According to RPBE-D3//r2SCAN+rVV10, acetic acid adsorbed on hydroxylated monoclinic HfO2(-111), with 2.3 terminal OH and 2.3 bridging OH per nm² (molecularly adsorbed at 0.76 per nm²) (remark: not checked against measurements; at best metastable, as a reacted form is lower in r2SCAN+rVV10) has an adsorption energy, defined as E(adsorbate/surface) − E(surface) − E(free adsorbate) of -1.28 eV.
According to r2SCAN+rVV10, Si2H6 adsorbed on Si(110), with one H on each top Si atom (coverage 0.80 per nm², intact) (remark: not checked against measurements) has an adsorption energy, defined as E(adsorbate/surface) − E(surface) − E(free adsorbate) of -0.22 eV.